crystal  symmetry  functional  average volume per atom [Å³/atom]
SnNBr  Pmmn  r2SCAN+rVV10  21.1
tetragonal potassium rhodium phosphide (K2Rh4P3)  I4/mmm, tetragonal  r2SCAN  22.4